Computed values

When B3N2P [P3m1] is calculated with PBEsol, the bulk modulus is 253 GPa.
We ran PBEsol on Li2GaBTe4 [I-4] and found that its bulk modulus is 35 GPa.